Computed values

formula  case  functional  remark  base-10 logarithm of the unimolecular rate constant from the adsorbed state in s⁻¹ at 250 °C
non-crystalline HfO2 with 6.7 surface OH groups per square nanometer  reaction O-H* + LaCp3 → O-La(C5H5)2* + CpH (LaCp3 = tris(cyclopentadienyl)lanthanum) at a full inhibitor layer of aniline (bound by aniline + OH* → C6H6N* + H2O; 4.2 per nm²), less one molecule per cell,, in-plane cell area 1.19 nm², pressure of the gas 10 Pa  transition-state theory on HSE06-D3(BJ)//r2SCAN+rVV10  not checked against measurements; a surface atom is drawn up, over an unknown barrier; an unconfirmed saddle; one patch of a glass that a learned potential made; with estimated vibrations  -7.4